At the r2SCAN level, Y3Cu4Al2 (space group Amm2) shows an E_form of -0.38 eV atom⁻¹.

At the r²SCAN+rVV10 level, Ni6SiTe2 (space group I4mm) shows an E_form of -0.26 eV atom⁻¹.

At the r2SCAN level, LiNb8B3O8 (space group P-3m1) shows an E_form of -1.79 eV atom⁻¹.

According to r2SCAN, W5Ge3 (space group I4/mcm) has an E_form of 0.23 eV atom⁻¹.

At the r²SCAN+U+rVV10 level, NiReSbO7 (space group P-3) shows an E_form of -1.61 eV atom⁻¹.

According to r2SCAN, Ba5O4Te (space group Cmmm) has an E_form of -2.61 eV atom⁻¹.

At the r2SCAN level, Ru2MnSn (space group I4/mmm) shows an E_form of -0.19 eV atom⁻¹.

According to r2SCAN, NbVO5 (space group Pnma) has an E_form of -2.72 eV atom⁻¹.

According to r2SCAN, MnIrP (space group Pnma) has an E_form of -0.61 eV atom⁻¹.

According to r2SCAN, Na2Pd6SiH (space group Fm-3m) has an E_form of -0.33 eV atom⁻¹.

At the r2SCAN level, SrNd2Ga2O7 (space group P1) shows an E_form of -2.93 eV atom⁻¹.

At the r2SCAN level, NiPt3 (space group R-3m) shows an E_form of -0.10 eV atom⁻¹.